compound	symmetry	theory	C11 [GPa]	C12 [GPa]	C13 [GPa]	C22 [GPa]	C23 [GPa]	C33 [GPa]
VCuLiO₄	Imma	r2SCAN meta-GGA	266	80.1	76.3	223	71.8	95.5